Calculated properties

crystal	case	theory	remark	initial-state In 1s core-level binding energy shift relative to the In average in the defect-free film [eV]	initial-state ΔBE(In 1s) vs. the same atom without the defect [eV]
amorphous In-Ga oxide (In:Ga = 1:5)	In atom (bonded to 5 O; 2.52 Å from the defect) at interstitial H (charge -1; as H on metal; nearest metals Ga at 1.5 Å, Ga at 2.5 Å, In at 2.5 Å, Ga at 3.0 Å and Ga at 3.2 Å)	r²SCAN	not checked against measurements; a learned potential made the glass; usually not the lowest form at this charge; includes a lasting rearrangement of the glass; without the cell's charged background, about 0.2 eV higher per unit of positive charge; with the core hole its sign may differ	0.08	-0.16